cubic MgHfNi4 (space group F-43m, #216)
functional: r2SCAN meta-GGA
density of states within about 0.2 eV of the Fermi level: 0.669 states/eV per atom
Drude plasma energy (mean over directions): 3.403 eV
resistivity times mean free path, ρλ (mean over directions): 12.52 10⁻¹⁶ Ω m²

monoclinic ordered ZnGeP1.5As0.5 (space group C2, #5)
functional: DFT (PBEsol)
remark: doubtful
electron effective mass: 0.22 electron masses

ErInCu4 (space group F-43m)
functional: PBEsol+SOC
calculated band gap: 0.00 eV

monoclinic ordered PbSe0.25S0.5Te0.25 (space group C2/m, #12)
functional: DFT-LDA
remark: doubtful: it includes the strain energy of another functional's geometry
formation energy: -0.49 eV per atom

cubic WCu3 (space group Pm-3m, #221)
functional: r2SCAN meta-GGA
density: 12.09 g/cm³
mean distance to the nearest neighbour: 2.630 Å
lattice constant a: 3.719 Å
mean distance from the Cu site to its 12 nearest neighbours: 2.630 Å

trigonal SrRuTeO6 (space group P312, #149), pressurized to 5 GPa
functional: vdW-DF2
volume: 14.4 Å³ per atom

orthorhombic Ta4PdPt5 (space group Amm2, #38)
functional: r2SCAN meta-GGA
mean distance from Pt to its 12 nearest neighbours: 2.836 Å

rhombohedral Hf2In2N (space group R-3m, #166), fixed Ti2In2N cell
functional: r2SCAN+SOC
density of states within about 0.2 eV of the Fermi level: 0.342 states/eV per atom

tetragonal CaZrSb (space group P4/nmm, #129)
functional: r2SCAN meta-GGA
density of states within about 0.2 eV of the Fermi level: 0.306 states/eV per atom
Drude plasma energy (mean over directions): 2.647 eV
Drude plasma energy (in the basal plane): 3.221 eV
Drude plasma energy (along c): 0.531 eV
resistivity times mean free path, ρλ (mean over directions): 36.42 10⁻¹⁶ Ω m²
resistivity times mean free path, ρλ (in the basal plane): 24.61 10⁻¹⁶ Ω m²

cubic V3In (space group Pm-3n, #223), pressurized to 6 GPa
functional: HSE06 hybrid DFT
lowest optical phonon at the zone centre (negative if imaginary): -53.73 cm⁻¹

BaHBrCl (space group Pm), +0.5% biaxial strain in the (001) plane
functional: DFT (PBEsol)
lowest optical phonon at the zone centre (negative if imaginary): 45.13 cm⁻¹
mean electronic relative permittivity: 3.314
long-wavelength refractive index (mean over directions): 1.820

tetragonal TaPdNi2Ge2 (space group P4mm, #99)
functional: SCAN
magnetic moment: 0.11 μB per atom

tetragonal La2TiNbGe2 (space group P-4m2, #115), biaxial ε_∥ = -1%, (001) plane
functional: HISS
calculated band gap: 0.00 eV

orthorhombic YGa (space group Cmcm, #63), fixed YSi cell
functional: SevenNet-0 (machine-learned potential)
remark: without LO-TO splitting
highest zone-center phonon: 228 cm⁻¹

monoclinic Pb3S2Se (space group C2/c, #15), (001) biaxial strain, ε_∥ = -2.4%, ε_⊥ = 0
functional: r2SCAN meta-GGA
lowest optical phonon at the zone centre (negative if imaginary): 44.30 cm⁻¹

rhombohedral CdSnS3 (space group R-3, #148)
functional: DFT-LDA
lowest optical phonon at the zone centre (negative if imaginary): 43.39 cm⁻¹

Be2Sn2PAs3 (space group C2)
functional: DFT (PBEsol)
formation energy: -0.18 eV per atom

triclinic ordered CaAs0.25P2.75 (space group P1, #1)
functional: r2SCAN meta-GGA
hole mass (harmonic mean over directions): 0.631 m_e

SnSiO4 (space group Cmmm), -4.5% biaxial strain in the (001) plane, other dimensions held
functional: DFT (PBEsol)
energy relative to the unstrained cell: 78.48 meV/atom
mean in-plane stress, positive in tension: -31.21 GPa

cubic IrCo7 (space group Fm-3m, #225)
functional: r2SCAN meta-GGA
formation energy: -0.01 eV per atom

rhombohedral Sb2Se2Te (space group R-3m, #166)
functional: HSE06+D3(BJ)
calculated smallest direct gap: 0.751 eV

Ca3PbF8 (space group Pm-3m), -0.8% biaxial strain in the (001) plane
functional: r2SCAN meta-GGA
lowest optical phonon at the zone centre (negative if imaginary): 107.3 cm⁻¹
mean electronic relative permittivity: 2.462
long-wavelength refractive index (mean over directions): 1.569
birefringence (extraordinary less ordinary index): 0.005

scheelite-type BaWO4 (space group I41/a, #88), +2.4% shear deformation between [110] and [001]
functional: r2SCAN meta-GGA
energy relative to the unstrained cell: 0.862 meV/atom
shear stress: 0.683 GPa

rhombohedral Al7N2P5 (space group R3m, #160)
functional: SevenNet-l3i5 (machine-learned potential)
elastic constant C44: 42.12 GPa
Poisson's ratio (Hill average): 0.326
Vickers hardness (empirical estimate): 5.570 GPa
longitudinal speed of sound in a polycrystal: 7.535 km/s
transverse speed of sound in a polycrystal: 3.831 km/s
elastic Debye temperature: 491.9 K

hexagonal Sc2Te (space group P63/mmc, #194)
functional: HSE06 hybrid DFT
density of states within about 0.2 eV of the Fermi level: 1.471 states/eV per atom

orthorhombic Mg2PtPd (space group Cmmm, #65)
functional: HSE06 hybrid DFT
formation energy: -0.94 eV per atom

monoclinic ordered Si0.5Sn0.5 (space group Cm, #8), pressurized to 6 GPa
functional: r2SCAN meta-GGA
remark: without LO-TO splitting
highest zone-center phonon: 503 cm⁻¹

tetragonal MgCuNi2C (space group P4/mmm, #123)
functional: HSE06 hybrid DFT
density of states within about 0.2 eV of the Fermi level: 0.288 states/eV per atom

LaSnSbS6 (space group P312)
functional: TASK
hole mass (harmonic mean over directions): 1.555 m_e

LiYLuF7 (space group Amm2)
functional: DFT (PBEsol)
calculated smallest direct gap: 5.854 eV

orthorhombic NbW2Mo9 (space group Immm, #71), biaxial ε_∥ = -0.75%, (010) plane
functional: r2SCAN+SOC
density of states within about 0.4 eV of the Fermi level: 0.528 states/eV per atom
energy relative to the unstrained cell: 2.652 meV/atom
mean in-plane stress, positive in tension: -3.583 GPa

KAgO2 (space group Cmcm)
functional: r2SCAN meta-GGA
density: 3.979 g/cm³
mean distance to the nearest neighbour: 2.164 Å
lattice constant a: 4.164 Å
lattice constant b: 12.13 Å
lattice constant c: 5.914 Å
mean distance from K to its 6 nearest neighbours: 2.751 Å